Computed values

Sn4As3 (space group I-43d, cubic) / r2SCAN+rVV10 / spin polarisation of the current, negative for the minority spin: 0.00 % / root-mean-square Fermi velocity: 4.59 10⁵ m/s / lowest plasma frequency of any direction: 3.85 eV / resistivity times mean free path: 17.6 10⁻¹⁶ Ω m² / resistivity times mean free path, along the best axis: 17.6 10⁻¹⁶ Ω m² / resistivity times mean free path, along the worst axis: 17.6 10⁻¹⁶ Ω m²
Y2GeS (space group R-3m, rhombohedral) / DFT-r2SCAN / spin polarisation of the current, negative for the minority spin: 0.00 % / lowest plasma frequency of any direction: 2.11 eV / highest plasma frequency of any direction: 2.54 eV / resistivity times mean free path: 49.5 10⁻¹⁶ Ω m² / resistivity times mean free path, along the best axis: 44.5 10⁻¹⁶ Ω m² / resistivity times mean free path, along the worst axis: 63.6 10⁻¹⁶ Ω m²
Sc2HfN (space group P63/mmc) / DFT-r2SCAN / spin polarisation of the current, negative for the minority spin: 0.00 % / lowest plasma frequency of any direction: 1.75 eV / highest plasma frequency of any direction: 2.33 eV / resistivity times mean free path: 22.3 10⁻¹⁶ Ω m² / resistivity times mean free path, along the best axis: 20.2 10⁻¹⁶ Ω m² / resistivity times mean free path, along the worst axis: 28.0 10⁻¹⁶ Ω m²
Sc2BiTe (space group Pbcm) / DFT-r2SCAN / spin polarisation of the current, negative for the minority spin: 0.00 % / lowest plasma frequency of any direction: 2.40 eV / highest plasma frequency of any direction: 3.64 eV / resistivity times mean free path: 25.0 10⁻¹⁶ Ω m² / resistivity times mean free path, along the best axis: 15.9 10⁻¹⁶ Ω m² / resistivity times mean free path, along the worst axis: 37.2 10⁻¹⁶ Ω m²